Calculated properties

Q: What does GGA-PBEsol give for L10 PtZn (P4/mmm)?
A: The density of states within about 0.4 eV of the Fermi level is 0.219 states/eV per atom and the highest zone-centre vibration of the computed cell is 205.9 cm⁻¹.

Task: estimate the WC result for NiPtCu8 (P4/m).
Answer: density of states within about 0.4 eV of the Fermi level 0.464 states/eV per atom

Task: estimate the HSE06+D3(BJ) result for monoclinic Nb3SeTe8 (C2/m) (applied [100]–[010] shear of +3.38%).
Answer: density of states within about 0.4 eV of the Fermi level 0.443 states/eV per atom, energy relative to the unstrained cell 2.183 meV/atom and shear stress 0.803 GPa

Q: What does HSE give for tetragonal Ti4Si3GeS4 (I-42m)?
A: The density of states within about 0.4 eV of the Fermi level is 0.178 states/eV per atom.

Task: estimate the GGA-PBEsol result for orthorhombic In2Cu2NiCo3 (Fmmm).
Answer: density of states within about 0.4 eV of the Fermi level 1.101 states/eV per atom, spin polarisation near the Fermi level -63.36 %, shear modulus (Hill average) 61.78 GPa, Young's modulus (Hill average) 164.5 GPa, highest zone-centre vibration of the computed cell 271.1 cm⁻¹ and largest spin moment on one atom 1.257 μB

Task: estimate the r2SCAN+D3(BJ) result for La2CuAuZn4Sn2 (Amm2).
Answer: density of states within about 0.4 eV of the Fermi level 0.381 states/eV per atom

Task: estimate the rev-vdW-DF2 result for Nb4Pt (Fmmm).
Answer: density of states within about 0.4 eV of the Fermi level 1.012 states/eV per atom

Task: estimate the HSE result for monoclinic Mg5Zr (P2/m).
Answer: density of states within about 0.4 eV of the Fermi level 0.508 states/eV per atom and highest zone-centre vibration of the computed cell 274.7 cm⁻¹

Task: estimate the HSE result for monoclinic SrGe (P2_1/m).
Answer: density of states within about 0.4 eV of the Fermi level 0.296 states/eV per atom

Task: estimate the vdW-DF3-opt1 result for tetragonal CuPd3Pt2 (P4/mmm).
Answer: density of states within about 0.4 eV of the Fermi level 1.353 states/eV per atom

Q: What does vdW-DF3-opt1 give for tetragonal WGe2 (I4/mmm)?
A: The density of states within about 0.4 eV of the Fermi level is 0.274 states/eV per atom.

Task: estimate the PBEsol+SOC result for FeCo2In4 (I4/mmm) (remark: doubtful).
Answer: density of states within about 0.4 eV of the Fermi level 0.765 states/eV per atom, largest spin moment on one atom 1.858 μB and largest orbital moment on one atom, in size 0.089 μB

Q: What does r²SCAN give for tetragonal CGe13 (I-4m2)?
A: The density of states within about 0.4 eV of the Fermi level is 0.074 states/eV per atom.

Q: What does r2SCAN+rVV10 give for monoclinic AuAgNi8 (P2/m)?
A: The density of states within about 0.4 eV of the Fermi level is 1.064 states/eV per atom, the spin polarisation near the Fermi level is -71.53 %, the largest spin moment on one atom is 0.826 μB and the energy of mixing from Ni4Ag and Ni4Au in the R-3m structure is -8.780 meV/atom.

Q: What does HSE give for CoRhIn2O8 (P-1)?
A: The density of states within about 0.4 eV of the Fermi level is 0.146 states/eV per atom, the spin polarisation near the Fermi level is -97.21 %, the largest spin moment on one atom is 0.910 μB and the energy of mixing from RhInO4 and CoInO4 in the P21/c structure is -19.88 meV/atom.

Q: What does revTPSS give for Pb6S5 (C2/m) (+2% biaxial strain in the (001) plane, other dimensions held)?
A: The density of states within about 0.4 eV of the Fermi level is 0.185 states/eV per atom.

Task: estimate the r²SCAN result for orthorhombic Pd2CuV (F222).
Answer: density of states within about 0.4 eV of the Fermi level 0.650 states/eV per atom, spin polarisation near the Fermi level 57.55 %, highest zone-centre vibration of the computed cell 241.8 cm⁻¹ and largest spin moment on one atom 1.638 μB

Task: estimate the GGA-PBEsol result for orthorhombic Pd3Zr3Ti2HfMg3 (Cmm2) (remark: doubtful: it relaxed to a cell whose proportions differ from the given one's by over 8%).
Answer: density of states within about 0.4 eV of the Fermi level 0.651 states/eV per atom, shear modulus (Hill average) 41.04 GPa, Young's modulus (Hill average) 107.4 GPa, highest zone-centre vibration of the computed cell 270.1 cm⁻¹, energy of mixing from MgHfZrPd and MgTiZrPd in the P4mm structure 9.004 meV/atom and Poisson's ratio (Hill average) 0.309

Task: estimate the GGA-PBEsol result for rhombohedral Ir3Se8 (R-3).
Answer: density of states within about 0.4 eV of the Fermi level 0.357 states/eV per atom, shear modulus (Hill average) 63.79 GPa, Young's modulus (Hill average) 155.9 GPa, elastic constant C11 173.1 GPa, elastic constant C12 51.94 GPa and elastic constant C13 59.85 GPa

Task: estimate the HSE result for RhSn (P213).
Answer: density of states within about 0.4 eV of the Fermi level 0.252 states/eV per atom

Q: What does GGA-PBEsol give for monoclinic ZnPd2Pt2 (C2/m)?
A: The density of states within about 0.4 eV of the Fermi level is 0.981 states/eV per atom.

Task: estimate the LDA result for TiTe2 (Pbcn).
Answer: density of states within about 0.4 eV of the Fermi level 0.607 states/eV per atom and highest zone-centre vibration of the computed cell 289.7 cm⁻¹

Task: estimate the HISS result for hexagonal VRu3Ta2N6 (P-6m2).
Answer: density of states within about 0.4 eV of the Fermi level 0.485 states/eV per atom

Q: What does optB88-vdW give for tetragonal VTi4HfN6 (P4/mmm)?
A: The density of states within about 0.4 eV of the Fermi level is 0.527 states/eV per atom.